Simulation summary

Q: What does PBEsol give for the (11-20) surface of GaVC2 in R3m (9.9 Å film)?
A: The average nearest-neighbor distance is 1.883 Å, the slab thickness d between the centres of the outermost atoms is 8.366 Å and the min. internuclear distance is 1.774 Å.